Simulation summary

Calculations on Zn on Al's site in Al2GeTe (I-42d) with the study of a defect (r2SCAN, against HSE06's band edges) yield a defect formation energy E_f (EF at midgap, most favorable chemical potentials) of 0.43 eV.
With r2SCAN, we obtain for Na₂ZnGeO₄ (Pc, No. 7) a D_calc of 3.89 g cm⁻³, an energy above the convex hull of competing phases of -20 meV atom⁻¹ and a cohesion energy of 4.25 eV/atom.